Formula; Space group; Method; Remark; Result
Ti4Ir; I4/m; AM05; -; density of states within about 0.2 eV of the Fermi level 1.350 states/eV per atom
RuY₂Si₂; P4/mbm; DFT-PBEsol; -; density of states within about 0.2 eV of the Fermi level 0.569 states/eV per atom
TiIrCoAl; F-43m; WC; doubtful: the average over energy may be far from the value at the Fermi level itself, and can even change the other way; "density of states within about 0.2 eV of the Fermi level 0.374 states/eV per atom; spin polarisation near the Fermi level 78.15 %"
TiW; Imma; DFT-r2SCAN; -; "density of states within about 0.2 eV of the Fermi level 1.085 states/eV per atom; mean Fermi velocity 3.503 10⁵ m/s; Drude plasma energy (mean over directions) 5.126 eV; resistivity times mean free path, ρλ (mean over directions) 8.036 10⁻¹⁶ Ω m²"